We ran HSE on V4MgO5 (space group I4/m) and found that its calculated smallest direct gap is 3.14 eV, its density ρ is 5.21 g/cc and its energy above the convex hull of competing phases is 3 meV/atom. When HoCoFeCl7 (space group P63mc) is calculated with r²SCAN+U+rVV10, the enthalpy of formation is -1.52 eV per atom. When Sr3NiO5 (space group Pnma) is calculated with r²SCAN+U, the average volume per atom is 14.3 Å^3/atom. When Pd4Zr3B3 (space group P321) is calculated with r²SCAN, the calculated Eg is 0.00 eV. We ran G0W0 with the Bethe-Salpeter equation (from r²SCAN) on MgNaSiF7 (space group Imma) and found that its calculated optical band gap (G0W0-BSE) is 11.22 eV, its G0W0-BSE energy of the first direct exciton is 11.23 eV and its calculated binding energy of the exciton associated with the optical gap is 1.99 eV. When Bi4TeS5 (space group Cmc21) is calculated with r²SCAN+rVV10, the average volume per atom is 26.9 Å^3/atom. We ran r²SCAN+rVV10 on Sn4YCsS10 (space group Cm) and found that its average volume per atom is 32.1 Å^3/atom. We ran r²SCAN on YSm2LiTe5 (space group Cmc21) and found that its average volume per atom is 31.8 Å^3/atom. We ran r²SCAN on ZrCa2O4 (space group Cmmm) (non-spin-polarized) and found that its enthalpy of formation is -3.41 eV per atom. We ran r²SCAN+rVV10 on In5As4P (space group P-4m2) and found that its density ρ is 5.45 g/cc, its energy above the convex hull of competing phases is 2 meV/atom and its cohesion energy is 3.26 eV per atom. We ran r²SCAN+U on Ti15YO24 (space group P1) and found that its average volume per atom is 11.3 Å^3/atom. We ran r²SCAN on HfGa2O5 (space group P2/m) and found that its calculated Eg is 3.69 eV. We ran r²SCAN+rVV10 on SiTeSe (space group I212121) and found that its average volume per atom is 29.5 Å^3/atom. We ran HSE on perovskite VTmO3 and found that its mean AM spin splitting at the HSE06 level is 0.016 eV. When Mg2BiSe3F (space group P4/mmm) is calculated with r²SCAN+rVV10, the enthalpy of formation is -1.44 eV per atom. When AlNbMn2 (space group Fm-3m) (double counting: fixed, bands: r2scan, kelvin: 600) is calculated with r²SCAN+DMFT at 600 K with a fixed double counting, paramagnetic, the DMFT-calculated electronic gap of the paramagnet is 0.0 eV, the largest screened local moment along one axis from paramagnetic DMFT is 1.21 μ_B and the largest equal-time local moment along one axis in DMFT is 2.26 μ_B.